DFT results

compound; system; method; remark; result
unmodified (001) face of monoclinic-phase HfO2; "etch step *HfCl + HCl(g) → *HfCl-Cl + H (on 1 O) (HCl splitting its H-Cl bond; once the site has reacted with 1 HCl), 1.06 nm² supercell"; r2SCAN+rVV10; "not checked against measurements; other bonds change too; the surface is metastable, as it has a lower form"; E_product − E_reactants for the same dissociation (reactants separated, product the lowest in energy found and possibly bonded otherwise than written) -1.53 eV
β-ZrF4(100) plus one ZrF4 formula unit; reaction ZrCl4* → ZrCl4(g) at the added Zr atom (originally bonded to 6 F), 1.54 nm² supercell; ωB97M-V//r2SCAN+rVV10; "not checked against measurements; a state may be metastable"; energy change on desorption of the etch product 1.47 eV
substitutional N at the O site in a-InGaZnO with In:Ga:Zn = 1:2:1; O site originally coordinated by two Ga (1.95, 1.98 Å), one Zn (2.03 Å) and one In (2.16 Å); DFT (r2SCAN); "a learned potential made the glass; not checked against measurements, and a related check on crystals missed; a single hole may be bound too weakly; one site in one model"; "transition level ε(0/+1) measured down from the CBM 0.46 eV; transition level ε(−1/0) measured down from the CBM 1.01 eV; transition level ε(0/+1) measured from the VBM 1.21 eV; transition level ε(−1/0) measured from the VBM 0.67 eV"
I atom loss on electron ionization of gaseous CF3CH2I leaving a rearranged CF3CH2⁺ cation and 2 free electrons; parent molecule: 1,1,1-trifluoro-2-iodoethane; ωB97M-V//ωB97X-D3(BJ); -; thermochemical threshold Eth(0 K) 11.14 eV
α-cristobalite SiO2 (101) with silanol number αOH = 4.9 nm⁻² (single silanols); "O atom (in C3H9AlNO; bonded to C and Al; accepting an H bond from O) of the adsorbed product of the step O-AlMe(OiPr)* + NH3 → O-Al(NH2)(OiPr)* + CH4 (earlier: AlMe2(OiPr) monomer binds at O-H and loses Me as CH4), adsorbed at a surface density of 0.61 × 10¹⁴ per cm²"; HSE06 ΔSCF on r2SCAN+rVV10 geometries; "its lab check passed, but had no case like this; the product may have lower forms"; "binding energy Eb of the oxygen 1s level with respect to the vacuum level of the surface without adsorbates (calibrated to one measured line) 536.88 eV; O 1s relative binding energy (substrate line set to zero) -1.07 eV"
amorphous Ga2O3; O atom (bonded to 3 Ga at 1.85 to 1.91 Å), defect-free, quenched sample 2; r2SCAN with semicore states; "such values missed their lab check; a learned potential made the glass"; NQCC C_Q for ¹⁷O 5.38 MHz
amorphous InGaZnO4 (cooled at 270 K/ps); O atom (bonded to 3 In and 1 Zn at 2.06 to 2.19 Å), defect-free, quenched sample 3; HSE06 on r2SCAN geometries; "such values missed their lab check; a learned potential made the glass"; NQCC C_Q for ¹⁷O 3.52 MHz
polar orthorhombic (Pca21) HfO2 with Sr on 3.12% of the cation sites and compensating vacancies on 1.56% of the O sites; lattice-matched to the polar phase's (111) plane under -1% biaxial strain, own minimum-energy orientation, cation disorder from a single Hf31SrO63 SQS; r2SCAN+rVV10; -; "mean atomic charge of Sr from Bader analysis 1.59 e; mean atomic charge of Hf from Bader analysis 2.72 e; mean atomic charge of O from Bader analysis -1.36 e"